First-principles data

When CH₂CC* → CHCC* + H* on Ni/Si-terminated NiSi(111) is calculated with r²SCAN+rVV10//rev-vdW-DF2 (remark: the same calculation in rev-vdW-DF2 missed its lab check), the intrinsic activation energy of the surface step, from the adsorbed reactant is 0.76 eV.